| Compound | Space group | System | experiment | Method | Remark | Result |
|---|---|---|---|---|---|---|
| ordered MoS1.5Se0.5 | #12 | nanosheet, 1 ML | - | PET-MAD-S 1.6+D3(BJ) (machine-learned potential) | - | ΔEf -0.91 eV atom⁻¹ |
| BiSbTe3 | R3m | sheet, 1 layer | - | PBEsol+D3(BJ) | - | cleavage energy 0.80 J m-2 |
| Li2HfO3 | C2/c | (010) surface, 4.5 Å film | - | PBE | - | theoretical minimum direct band gap 2.192 eV |
| C14 Mg2Y | #194 | (10-10) slab, 5.2-Å-thick slab | - | PBEsol | - | density of states within about 0.2 eV of the Fermi energy 1.335 states/eV per atom |
| SrLaI4 | C2/c | (001) surface, 12.4 Å film | - | PBE | - | ionisation energy 2.65 eV |
| AlB2-type yttrium diboride | - | neutral O in an interstitial position (O_i), 24-atom host supercell | - | PBE | - | density of states within about 0.4 eV of the Fermi energy 0.286 states/eV per atom |
| niobium diselenide | #194 | neutral Se vacancy (VSe), 24-atom host supercell, Nb-rich regime | - | PBE | doubtful: it includes the strain energy of another functional's geometry | defect formation enthalpy ΔHf 0.74 eV |
| In2SbI | - | nanosheet | - | PBEsol | doubtful | E_vac − E_CBM 3.82 eV |
| vanadium boride V3B4 | #71 | (100) slab, 4.4-Å-thick slab | - | PBEsol | - | theoretical electronic band gap 0.00 eV |
| Pd2Se3S | P21 | I substituting for S, 1 in 4 | - | SCAN | - | density of states within about 0.4 eV of the Fermi energy 0.301 states/eV per atom |
| nickel platinum silicide NiPtSi | #189 | - | - | LDA | doubtful: it includes the strain energy of another functional's geometry | mixing energy relative to Pt2Si and Ni2Si in the P-62m structure 43.96 meV per atom |
| C14 CaMg2 | - | neutral Mg-on-Ca antisite defect (MgCa), 36-atom host supercell, Mg-rich regime | - | r²SCAN | - | defect formation enthalpy ΔHf 0.24 eV |
| strontium titanium tin oxide Sr2TiSnO6 | #87 | (100) slab, 8.5-Å-thick slab | - | PBE | - | ionisation energy 6.10 eV |
| SnSiGe2 | C2/m | (100) surface, 6.8 Å film, hydrogen-capped | - | PBE | - | E_vac − E_CBM 4.24 eV |
| theta-alumina | - | (110) slab, 5.7-Å-thick slab | Al2O3 (phase not stated): mean surface energy 0.9 J/m² | SevenNet-0+D3(BJ) (machine-learned potential) | - | surface energy γ 1.75 J m-2 |
| Mo-Fe-Pt-Sn compound MoFePt2Sn2 | #160 | Au dopant on a Pt site (AuPt) (next to 3 Fe, 1 Mo and 4 Sn), site fraction 1/8 | - | PBE | - | M_tot per cell 18.37 Bohr magnetons; largest on-site spin moment 3.216 Bohr magnetons |